Computed values

Compound, Symmetry, System, Method, Result, measured
hematite (Fe2O3), -, -, r2SCAN+rVV10, density of electronic states g(E) within roughly 0.4 eV on either side of the Fermi level 0.198 states/eV per atom; spin polarization ratio near the Fermi energy -21.25 %; highest spin moment of any atom 4.185 μB, "ordered moment = 5 μB (α, corundum, for Fe, approximate, neutron diffraction)"
SnGe2C, R3m, -, DFT-PBEsol, density of electronic states g(E) within roughly 0.4 eV on either side of the Fermi level 0.084 states/eV per atom, -
C11b Cr2Al, -, "silicon substitutional on aluminum, x_Si = 20%", AM05, density of electronic states g(E) within roughly 0.4 eV on either side of the Fermi level 0.753 states/eV per atom, -
Mn2Pt2SnSb, R3m, "Cr substituting for Mn (site 1 of 2), 25% Cr", DFT-PBE, density of electronic states g(E) within roughly 0.4 eV on either side of the Fermi level 0.500 states/eV per atom; spin polarization ratio near the Fermi energy 27.05 %; total spin magnetic moment of the cell 14.16 μB; highest spin moment of any atom 3.915 μB, -
IrPtO4, Pmmm, -, DFT-PBE, density of electronic states g(E) within roughly 0.4 eV on either side of the Fermi level 0.514 states/eV per atom, -
Cu3Au-type Mg3In, -, "neutral boron at an interstitial site, supercell size: 32 atoms", DFT-PBE, density of electronic states g(E) within roughly 0.4 eV on either side of the Fermi level 0.355 states/eV per atom, -
CoNiSi4, P4/mmm, "neutral nickel vacancy, supercell size: 24 atoms", SCAN, density of electronic states g(E) within roughly 0.4 eV on either side of the Fermi level 0.221 states/eV per atom, -
beta-Sn, I41/amd, -, r2SCAN+SOC, density of electronic states g(E) within roughly 0.4 eV on either side of the Fermi level 0.434 states/eV per atom, -